{"compound": "La3NbO7", "space_group": "Cmcm", "system": "-1.2% biaxial strain in the (001) plane", "method": "r²SCAN", "strain energy [meV/atom]": 3.790, "⟨σ∥⟩ (tension positive) [GPa]": -3.208}
{"compound": "LiAlSn2O6", "space_group": "R3, #146", "system": "(0001) in-plane biaxial strain of +1.2%", "method": "rigid-ion Morse (force field)", "strain energy [meV/atom]": 3.422, "⟨σ∥⟩ (tension positive) [GPa]": 4.287}